NbIr2Al (Fm-3m, cubic)
functional: SOGGA
N(E) within ~0.2 eV of EF: 1.435 states/eV per atom
mean Fermi speed: 2.301 10⁵ m/s

Ta3Au2 (I4/mmm)
functional: SCAN
N(E) within ~0.2 eV of EF: 0.587 states/eV per atom

Sr2CrTaO6 (P4/mbm, tetragonal), opposite spins on successive (100) layers
functional: PBEsol+SOC
remark: doubtful: it includes the strain energy of another functional's geometry
total energy with respect to the ferromagnetically initialized calculation: -220.4 meV per Cr atom

HfSnS2Te2 (Imma, orthorhombic), +2.4% (001) biaxial strain
functional: PET-MAD-S 1.6 (machine-learned potential)
ΔE vs. the undeformed cell: 5.754 meV per atom
direction-averaged in-plane stress σip (positive for tension): 1.369 GPa

GdCoPbSi2 (Aem2, orthorhombic), 7.5 GPa
functional: BEEF-vdW
N(E) within ~0.2 eV of EF: 0.419 states/eV per atom
electron spin polarization in an energy window around EF: -9.70 %
maximum local spin moment: 6.711 Bohr magnetons

MnLi2SiTe4 (I-42m, tetragonal)
functional: TASK
remark: doubtful
hole effective mass (harmonic mean over directions): 0.477 m_0

PdNiSb4 (P4/mmm)
functional: TM
N(E) within ~0.2 eV of EF: 0.303 states/eV per atom

Hf4N3 (R-3m), +1.5% biaxial strain in the (0001) plane
functional: TM
N(E) within ~0.2 eV of EF: 0.345 states/eV per atom

W2Ir3Zn (P4/mmm)
functional: PBEsol
reflectance R at λ = 589 nm: 59.83 %
refractive index at 589 nm: 4.071
imaginary refractive index (589 nm): 3.850
refractive index at 193 nm: 1.522
imaginary refractive index (193 nm): 2.511

MgMn3Hg2Te6 (C2), on the lattice of MgCd3Hg2Te6
functional: PBEsol+DMFT
largest persistent d-electron local moment in the paramagnet: 4.841 Bohr magnetons
largest equal-time local magnetic moment of any d shell: 4.858 Bohr magnetons

Pd3TiTeSe7 (Cm)
functional: r²SCAN+D3(BJ)
V/N: 21.6 Å3/atom

Pb5GeSe3S3 (P4/mmm, tetragonal)
functional: PBEsol
remark: without LO-TO splitting
highest phonon wavenumber at q = 0 (without LO–TO splitting): 186 1/cm

WMo (Fd-3m, cubic)
functional: PBEsol
ν_VRH: 0.297
longitudinal sound speed in the polycrystalline material: 5.732 km s⁻¹
transverse sound velocity vt of the polycrystalline aggregate: 3.082 km s⁻¹
Debye temperature from elastic wave velocities: 410.8 K

Ca2ZnSn (Fm-3m)
functional: HSE06
formation enthalpy: -0.51 eV/atom

CsLiTeBr4Cl2 (C2, monoclinic), 4 GPa
functional: TASK
remark: doubtful
hole effective mass (harmonic mean over directions): 3.070 m_0

CuInSn2O6 (R3, rhombohedral)
functional: MACE-MPA-0 (machine-learned potential)
bulk modulus K: 113 GPa